formula	theory	result
Sr in 10 nm of Ga20In16N36	VASP (PBE+U)	level above the valence edge 0.7507 eV; barrier to electron capture 0.219 eV; log10 of the SRH lifetime -7.25 s; internal quantum efficiency at 1000 A/cm² 45.4 %
strontium in GaN	VASP (PBE+U)	level above the valence edge 0.9905 eV; DLTS peak temperature 452 K; luminescence energy 1.82 eV; radiative electron capture coefficient 0.101 10⁻¹³ cm³/s